Experiment gives P (Cmce) a = 3.31 Å (A17, 293 K, on the paper's own axes) and a density of 2.69 g/cm³ (black, orthorhombic, 295 K).
Task: estimate the r2SCAN+D3(BJ) result for black P.
Answer: lattice constant a 3.296 Å, lattice constant b 10.61 Å, lattice constant c 4.443 Å, density 2.648 g/cm³, mean distance to the nearest neighbour 2.208 Å and shortest distance from P to its first shell of neighbours 2.208 Å

Task: estimate the SevenNet-l3i5+D3(BJ) (machine-learned potential) result for Sr$_2$HfTe$_4$ in No. 55.
Answer: volume 34 Å³ per atom

Q: What does PET-OMAD-S (machine-learned potential) give for PbSn$_4$SeTe$_4$ in No. 107?
A: The lowest optical phonon at the zone centre (negative if imaginary) is -61.31 cm⁻¹.

Task: estimate the LDA result for tetragonal PbO (+1.6% strain along the [100] axis, no transverse cell relaxation).
Answer: lowest optical phonon at the zone centre (negative if imaginary) 89.75 cm⁻¹

Task: estimate the optB86b-vdW result for TaCo$_2$Sb$_2$ in No. 164.
Answer: density of states within about 0.2 eV of the Fermi level 0.718 states/eV per atom

Experiment gives unstrained BP (zincblende, F-43m) a static permittivity of 11 (300 K).
Q: What does BLYP give for cubic BP (uniaxial strain ∥ [110]: +1%)?
A: The static dielectric constant is 9.

When In0.25Ga0.75Sb (alloy, F-43m) is measured, the band gap is 0.5 eV (polycrystal, 300 K, electrical and optical).
Q: What does PBEsol0 give for ordered In$_{0.25}$Ga$_{0.75}$Sb in No. 215?
A: The calculated smallest direct gap is 1.141 eV.

Task: estimate the PBEsol+DMFT result for CaRuO$_4$ in No. 88.
Answer: calculated band gap 0.0 eV

Q: What does PET-MAD-S 1.6 (machine-learned potential) give for Ba$_2$LaZrO$_6$ in No. 12 (pressurized to 4 GPa)?
A: The volume is 16 Å³ per atom.

Task: estimate the GFN1-xTB (tight binding) result for MoSSe in Cm (+2.25% biaxial strain in the (100) plane) (remark: doubtful: it relaxed to a cell whose proportions differ from the given one's by over 8%).
Answer: lowest optical phonon at the zone centre (negative if imaginary) 90.19 cm⁻¹

Q: What does HISS give for Ta$_3$Tl in No. 123 (pressurized to 3 GPa)?
A: The volume is 18 Å³ per atom.

Q: What does LDA give for BaRuZnGe$_2$ in No. 119?
A: The volume is 20 Å³ per atom.

Task: estimate the MACE-MPA-0 (machine-learned potential) result for Mg3AlB8 in P6/mmm (remark: without LO-TO splitting).
Answer: highest zone-center phonon 715 cm⁻¹

Q: What does r2SCAN+D3(BJ) give for BaCu$_2$O$_2$ in No. 141 (strained +4.5% in shear between [001] and [100])?
A: The lowest optical phonon at the zone centre (negative if imaginary) is 48.23 cm⁻¹, the mean electronic relative permittivity is 5.612 and the long-wavelength refractive index (mean over directions) is 2.369.

Q: What does r²SCAN give for Zr$_2$MoCu in No. 123 (using the Zr$_2$MoAu cell parameters) (remark: doubtful; without LO-TO splitting)?
A: The highest zone-center phonon is 208 cm⁻¹.

Task: estimate the r2SCAN+D3(BJ) result for SrAgSi$_3$ in No. 107 (+2.4% (110) biaxial strain).
Answer: density of states within about 0.2 eV of the Fermi level 0.213 states/eV per atom, energy relative to the unstrained cell 8.550 meV/atom and mean in-plane stress, positive in tension 2.894 GPa

Task: estimate the HSE06 result for Pd$_3$Ag in No. 166.
Answer: density of states within about 0.4 eV of the Fermi level 0.661 states/eV per atom

Task: estimate the PBEsol result for ScTiAu$_2$ in No. 51.
Answer: formation energy -0.6 eV per atom

Q: What does PBEsol give for Ti$_6$CuSn$_2$ in No. 189?
A: The bulk modulus is 125 GPa.

Task: estimate the r²SCAN result for NaZnAs in No. 129.
Answer: formation energy -0.5 eV per atom

Q: What does HSE06 give for Sn$_2$Te$_3$ in No. 164?
A: The calculated band gap is 0.0 eV.

Task: estimate the N12 result for PtNiSi in No. 156 (uniaxial strain ∥ [1-100]: +3.6%) (remark: doubtful: it relaxed to a cell whose proportions differ from the given one's by over 8%).
Answer: volume 13 Å³ per atom

Task: estimate the r²SCAN result for ordered Ga$_{0.8}$In$_{0.2}$Sb in No. 44 (remark: without LO-TO splitting).
Answer: highest zone-center phonon 219 cm⁻¹

Q: What does HISS+SOC give for CaAg5 in F-43m?
A: The volume is 21 Å³ per atom.